Simulation summary

[r²SCAN+rVV10] initially clean GaN(10-10) after adsorption of 12.2 Cl atoms per nm², 0.99 nm² supercell (remark: a rebuilt layer, which a real surface needn't reach): pre-modification mean Bader charge of surface Ga that becomes bonded to 1 added Cl = 1.61 e, mean net atomic charge (Bader) after modification, surface Ga with 1 added Cl neighbours = 1.68 e, dbb(Ga–N), mean over intact back bonds, before modification, surface Ga bonded to 1 added Cl = 1.914 Å, dbb(Ga–N), mean over intact back bonds, after modification, surface Ga bonded to 1 added Cl = 1.975 Å